Simulation summary

| Crystal | System | Method | Remark | Energy relative to rutile [meV per formula unit] |
|---|---|---|---|---|
| anatase TiO2:In,Ta (1 In and 1 Ta at Ti sites, 16-formula-unit cell) | minimum-energy configuration among those examined, at zero applied stress | GGA-PBEsol | the same calculation in r2SCAN+rVV10 missed its lab check; the rutile cell can't hold a distortion that may lower it; these methods wrongly put other TiO2 phases below rutile | -40.9 |
| (V, Li) co-doped TiO2 in the α-PbO2 structure (3 V and 1 Li on Ti sites per 16 f.u.) | minimum-energy configuration among those examined, at zero applied stress | DFT-LDA | the same calculation in r2SCAN+rVV10 missed its lab check; these methods wrongly put other TiO2 phases below rutile; the α-PbO2-type cell's phonons weren't tested | -23.2 |
| anatase TiO2:Be,Sb (1 Be and 2 Sb at Ti sites, 16-formula-unit cell) | minimum-energy configuration among those examined, at zero applied stress | HSE06 on r2SCAN+rVV10 geometries | the same calculation in r2SCAN+rVV10 missed its lab check; the rutile cell is partly reconstructed; the rutile cell can't hold a distortion that may lower it; these methods wrongly put other TiO2 phases below rutile | -19.7 |